Computed values

Sc in place of one Ru atom in the top plane of the Ru(0001) surface
functional: r²SCAN+rVV10 on rescaled rev-vdW-DF2 geometries
remark: the same calculation in rev-vdW-DF2 missed its lab check on pure metals
substitution energy E$_{sub}$ (Sc on the Ru site, elemental solid reference states): -1.84 eV
E$_{seg}$ (vs. equivalent site 4.2 Å deep, negative when this site is preferred): -1.67 eV

gaseous CaMe⁻, singlet, anion of: methylcalcium
functional: ωB97X-D3(BJ)
zero-point energy: 0.863 eV
smallest harmonic wavenumber: 283 cm^-1
harmonic wavenumber of the highest-frequency mode: 3014 cm^-1

isolated neutral He–Pd atom pair, lowest potential curve found, separated-atom asymptote set to zero
functional: scalar-relativistic ωB97M-V
remark: not checked against measurements
energy relative to the separated atoms at R = 0.3 Å: 812.4 eV
energy relative to the separated atoms at R = 0.35 Å: 562.9 eV
energy relative to the separated atoms at R = 0.4 Å: 395.5 eV
energy relative to the separated atoms at R = 0.45 Å: 282.2 eV
energy relative to the separated atoms at R = 0.5 Å: 204.7 eV
energy relative to the separated atoms at R = 0.6 Å: 113.0 eV

adsorbate-free Ir(111), S atom (bonded to 4 F, and to Ir of the surface) of intact adsorbed SF4, areal coverage of 0.98 per square nanometer
functional: r²SCAN on r²SCAN+rVV10 geometries
remark: at best metastable, as a reacted form is lower
net Bader charge of the sulfur atom in the ground state: 2.47 e
Bader charge of S with the core hole (hole charge included): 1.75 e
number of electrons gained by the adsorbate on core-hole formation from Bader analysis, which overestimates the charge transfer: 0.95

the gas-phase dissociative ionization e⁻ + IrCp(NMe3) → IrCp + NMe3⁺ + 2 e⁻
functional: r²SCAN-D4//ωB97X-D3(BJ)
remark: not checked against measurements
thermodynamic energy threshold E$_{thr}$ at 0 K: 9.27 eV

amorphous oxide with a metal composition of In:Ga:Zn = 2:1:3, Zn atom (bonded to 4 O; 3.48 Å from the defect) (the lower in coupling of 2 such) at an O vacancy (charge 0; the missing O was bonded to 2 In and 1 Zn; nearest metals Zn at 1.7 Å, In at 1.9 Å, In at 2.1 Å, In at 3.3 Å and Zn at 3.5 Å)
functional: r2SCAN
remark: such values missed their lab check; a learned potential made the glass; it may ionize in a larger cell
⁶⁷Zn quadrupolar coupling constant C_Q: -14.7 MHz
η (EFG): 0.61

initially bare TiN(100), then modified (N replaced by O: 2.8 per nm²), recoil ejection of O from the surface, O bonded to 5 Ti atoms of the slab and 0.14 Å lower than the highest atom, initial velocity along the outward normal, 0.71 nm² supercell, T = 0 K
functional: r²SCAN molecular dynamics
remark: not checked against measurements; from the kinematics of one elastic head-on hit from behind, so not a sputtering threshold
minimum incident He ion energy to reach the recoil threshold: 14.1 eV
minimum incident Ne ion energy to reach the recoil threshold: 9.17 eV
minimum incident Ar ion energy to reach the recoil threshold: 11.1 eV
minimum incident Kr ion energy to reach the recoil threshold: 16.8 eV
minimum incident Xe ion energy to reach the recoil threshold: 23.4 eV
knock-on threshold (incident electron energy): 62.2 keV

diamond cubic elemental silicon, pair made of gallium on a lattice site and a carbon interstitial (Ga$_{Si}$–C$_{i}$), charge 0, spin 1/2, about C2v symmetry, nucleus: Si with 4 Si at 2.36 to 2.37 Å, 4.95 Å from the atom with the most spin, mean of 4 alike
functional: r²SCAN on HSE06 geometries
remark: the isotropic part lacks core polarization
isotropic part of the ²⁹Si hyperfine tensor: -5.93 MHz
²⁹Si anisotropic hyperfine parameter b (with A∥ = a + 2b): -0.24 MHz

amorphous Si$_3$N$_4$ surface with 4.3 NH$_2$ nm⁻² and 4.3 NH nm⁻², reaction N-H* + SiH2I2 → N-SiH2I* + HI, 1.16 nm² periodic slab model
functional: ωB97M-V//r²SCAN+rVV10
remark: not checked against measurements; its edge-sharing tetrahedra may be unusually reactive; one patch of a glass that a learned potential made; the adsorbed by-product has given its proton to another atom; the slab has a lower form
reaction energy to the adsorbed products, relative to the separated reactants: -1.52 eV
desorption energy E$_{des}$ of the gas-phase product: 1.12 eV

SiCl2I adsorbed on Si-terminated NbSi2(10-12)
functional: r²SCAN+rVV10//rev-vdW-DF2
remark: the same calculation in rev-vdW-DF2 missed its lab check
formation energy referenced to gas-phase HCl, SiH$_4$, HI and H$_2$: -3.51 eV

monoclinic As2Se3 (P21/c), interstitial Mo, with the pure elements as reservoirs
functional: HSE06
remark: a lower state may be missing; a hybrid suits this metal reservoir poorly; not checked against measurements
formation energy (E$_F$ = E$_g$/2): 1.30 eV
thermodynamically stable charge state at E$_F$ = E$_{VBM}$ + E$_g$/2: 0.00 e
formation energy in the +3 charge state with the Fermi level at the valence band maximum: -1.07 eV
formation energy in the +2 charge state with the Fermi level at the valence band maximum: -0.41 eV
formation energy in the 0 charge state with the Fermi level at the valence band maximum: 1.30 eV
formation energy in the -1 charge state with the Fermi level at the valence band maximum: 2.70 eV

polar orthorhombic (Pca21) Hf0.5Zr0.5O2 with La on 12.5% of the cation sites, Ti on 6.25% of the cation sites and compensating vacancies on 3.12% of the O sites, stress-free, one quasi-random Hf13Zr13La4Ti2O62 cell, uniform polarization reversal with the polar and spacer layers swapping roles
functional: HSE06 on r²SCAN+rVV10 geometries
remark: includes an atom's hop to another site
computed electronic band gap (at the transition state): 4.36 eV

a-Si:H with C_H = 10 at.% (simulation cell: H$_{12}$Si$_{108}$), reaction Si-Si + NH3 → Si-NH2 + H-Si of one molecule with one Si-Si bond, at one representative 2.37 Å bond, attacked Si coordinated to 4 Si, leaving Si coordinated to 4 Si at 90°, 96° and 116° to that bond
functional: PBE0-D3(BJ) on r²SCAN+rVV10 geometries
remark: a learned potential made the glass
computed supercell bandgap at the Γ point prior to insertion of the molecule: 2.33 eV
computed Γ-point band gap of the supercell in the pre-reaction complex: 2.30 eV
computed HOMO–LUMO gap of the product cell at Γ: 2.31 eV

the gas-phase reaction As(iPr)3 → AsH(iPr)2 + propene
functional: transition-state theory on r²SCAN-D4//PBE0-D3(BJ)
remark: not checked against measurements
log10 k∞ (s⁻¹) at 200 °C: -12.1
log10 k∞ (s⁻¹) at 300 °C: -7.6
log10 k∞ (s⁻¹) at 400 °C: -4.4

gaseous ZrH4⁻, doublet, anion of: zirconium tetrahydride
functional: ωB97X-D3(BJ)
stockholder (Hirshfeld) charge on Zr: 0.09 e
partial charge per H atom (Hirshfeld): -0.27 e
spin population (Hirshfeld) of the zirconium atom: 0.93
Hirshfeld N$_α$ − N$_β$ for each H atom: 0.02

a-SiO$_2$ with a surface OH coverage of 4.1 per nm², reaction O-H* + Hf(NMe2)4 → O-Hf(NMe2)3* + HNMe2 (Hf(NMe2)4 = tetrakis(dimethylamido)hafnium) at a full inhibitor layer of dichlorodimethylsilane (bound by SiMe2Cl2 + H* → SiC2H6Cl* + HCl; 2.8 per nm²), less one molecule per cell,, 1.45 nm² periodic slab model
functional: ωB97M-V//r²SCAN+rVV10
remark: not checked against measurements; one patch of a glass that a learned potential made; the slab has a lower form
reaction energy to the adsorbed products, relative to the separated reactants: -2.13 eV
reaction energy to the fully separated products, referenced to the separated reactants: -1.37 eV

the reaction MoO2Cl2(g) + 10 SiH3Cl(g) → MoSi2(s) + 6 SiCl2(g) + 2 SiO(g) + 15 H2(g)
functional: ωB97M(2) with measured sublimation enthalpies and rev-vdW-DF2's formation energy of the solid
remark: the same calculation in ωB97M-V missed its lab check
heat of reaction at 298 K (ΔH): 7.70 eV

amorphous InGaZnO4 of low density (5.24 g/cm³), Zn atom (bonded to 4 O; 2.21 Å from the defect) at an O vacancy (charge +2; the missing O was bonded to 1 In and 2 Zn; nearest metals Zn at 2.2 Å, In at 2.4 Å, Zn at 3.0 Å, Ga at 3.1 Å and Ga at 3.2 Å)
functional: HSE06 on r²SCAN geometries
remark: such values missed their lab check; a learned potential made the glass
⁶⁷Zn quadrupolar coupling constant C_Q: 31.1 MHz

[Pb(NH$_3$)$_2$(H$_2$O)$_2$]²⁺ in aqueous solution, distorted seesaw, singlet
functional: B3LYP-D4/C-PCM with no outer waters
d(O–H) of the most positively charged hydrogen: 0.971 Å
vibrational zero-point energy: 320.1 kJ/mol
co-ordination number of the lead centre: 4

amorphous Ga2O3, Ga atom (bonded to 6 O; to 5 O without the defect; 3.77 Å from the defect) at an O vacancy holding one H (charge +1; as H on metal; the missing O was bonded to 3 Ga; nearest metals Ga at 1.9 Å, Ga at 2.2 Å, Ga at 2.3 Å, Ga at 3.3 Å and Ga at 3.7 Å)
functional: r2SCAN
remark: not checked against measurements; a learned potential made the glass; without the cell's charged background, about 0.2 eV higher per unit of positive charge; with the core hole its sign may differ
initial-state Ga 1s core-level shift (CLS) from the mean Ga binding energy in the defect-free film: -0.17 eV
initial-state chemical shift of the Ga 1s XPS binding energy from the same atom's defect-free value: 0.03 eV

amorphous oxide with a metal composition of In:Ga:Zn = 1:1:2, Zn atom (bonded to 4 O at 1.91 to 2.12 Å), non-defective cell, melt-quench realization 3
functional: LAK on r²SCAN geometries
remark: such values missed their lab check; a learned potential made the glass; the sign means little, as η is near 1
⁶⁷Zn quadrupolar coupling constant C_Q: -17.0 MHz

an N vacancy in a stack of amorphous Al2O3 between TiN(001) electrodes, 4.2 Å inside the electrode from interface 1, at a site bonded to 6 Ti, 8.6×10¹³ per cm²
functional: HSE06
remark: one site in one model; only its sign was checked against measurements
change in electron barrier height, ΔΦ$_B$,n (positive = higher EWF): 0.02 eV

amorphous oxide with a metal composition of In:Ga:Zn = 1:3:2, O atom (bonded to 2 In, 1 Ga and 1 Zn; 2.34 Å from the defect) at interstitial H (charge +1; as a hydroxyl; nearest metals Ga at 2.4 Å, Zn at 2.6 Å, In at 2.6 Å, Ga at 2.7 Å and Zn at 2.9 Å)
functional: LAK on r²SCAN geometries
remark: such values missed their lab check; a learned potential made the glass; the sign means little, as η is near 1
oxygen-17 quadrupolar coupling C_Q: -3.21 MHz

wurtzite AlN with 8.33% Ca and 8.33% Si on the cation sublattice, unstressed single-domain crystal, disorder represented by a single Al$_{40}$Ca$_4$Si$_4$N$_{48}$ quasirandom cell
functional: r2SCAN
remark: not checked against measurements
elastic stiffness coefficient c11 (Voigt notation): 354 GPa
elastic stiffness coefficient c12 (Voigt notation): 129 GPa
elastic stiffness coefficient c13 (Voigt notation): 109 GPa
elastic stiffness coefficient c33 (Voigt notation): 332 GPa
elastic stiffness coefficient c44 (Voigt notation): 105 GPa

gaseous InMe3(PMe3), name: trimethyl(trimethylphosphine)indium
functional: B2GP-PLYP-D3(BJ)//ωB97X-D3(BJ)
remark: not checked against measurements; the ion is at best metastable
VDE (fragmented anion, loosely held together): 1.10 eV

CH$_3$NH$_2$* → CH$_3$NH* + H* on the Al-terminated Al$_3$Ta(110) surface
functional: harmonic transition-state theory on RPBE//rev-vdW-DF2
remark: a lower minimum than the products' lies just after the saddle
common logarithm of the rate constant of the back reaction in s⁻¹ per site, at 300 °C and unit coverages: 2.5

amorphous In-Ga oxide (In:Ga = 1:1), O atom (bonded to 3 In and 1 Ga; 2.82 Å from the defect) at an O vacancy holding one H (charge -1; as H on metal; the missing O was bonded to 1 In and 2 Ga; nearest metals Ga at 1.9 Å, Ga at 2.1 Å, In at 2.2 Å, In at 3.5 Å and Ga at 3.7 Å)
functional: HSE06 on r²SCAN geometries
remark: such values missed their lab check; a learned potential made the glass; metals trap two of the electrons, and in HSE06 such forms are almost never as stable as charge +1
oxygen-17 quadrupolar coupling C_Q: 2.84 MHz

an extra In atom in amorphous Ta2O5, charge +3, Fermi level at mid-gap, mean over cells' lowest sites
functional: PBEsol on r²SCAN geometries
remark: not checked against measurements; a learned potential made the glass
solution energy referenced to bulk In: -1.12 eV
solution energy relative to a free indium atom: -3.85 eV

wurtzite AlN with 25% Zn and 25% Zr on the cation sublattice, unstressed single-domain crystal, disorder represented by a single Al$_{24}$Zn$_{12}$Zr$_{12}$N$_{48}$ quasirandom cell
functional: r²SCAN+rVV10
remark: not checked against measurements
elastic stiffness coefficient c11 (Voigt notation): 276 GPa
elastic stiffness coefficient c12 (Voigt notation): 142 GPa
elastic stiffness coefficient c13 (Voigt notation): 126 GPa
elastic stiffness coefficient c33 (Voigt notation): 209 GPa
elastic stiffness coefficient c44 (Voigt notation): 84 GPa

zirconium(IV) oxide (P4$_2$/nmc), silver replacing zirconium (AgZr)
functional: r²SCAN with HSE06 band edges
remark: such peaks were too low in GaN
emission maximum assuming radiative electron capture by a center of charge -2: 1.93 eV

adsorbate-free Cu(111), F atom (bonded to Ge, and to Cu of the surface; F-Ge 1.97 Å, F-surface Cu 2.01 Å; one of 2 alike) of intact adsorbed GeF4, areal coverage of 1.14 per square nanometer
functional: PBEsol ΔSCF on r²SCAN+rVV10 geometries
remark: not checked against measurements; at best metastable, as a reacted form is lower
F 1s binding energy plus the adsorbate-free surface's work function minus the 1s binding energy of F bonded to Ge in gaseous GeF$_4$: -5.90 eV

hydroxylated (0001) surface of α-Al$_2$O$_3$ with a bridging OH density of 15.3 nm⁻², O atom (in C2H6AlO3; bonded to O and Al; accepting an H bond from O) of the adsorbed product of the step O-AlMe2* + O3 → O-AlMe(OOOMe)* (earlier: AlMe3 monomer binds at O-H and loses Me as CH4), areal coverage of 0.73 per square nanometer
functional: HSE06 ΔSCF on r²SCAN+rVV10 geometries
remark: its lab check passed, but had no case like this; the product may have lower forms
O 1s BE (vs. E$_{vac}$ of the adsorbate-free surface, one-point calibration to experiment): 535.98 eV
O 1s BE shift from the substrate signal: 1.82 eV